* RbCsSbF₅ (Amm2, no. 38): TPSSh (remark: doubtful: it includes the strain energy of another functional's geometry) energy of mixing from Rb2SbF5 and Cs2SbF5 in the Cmcm structure 2.322 meV/atom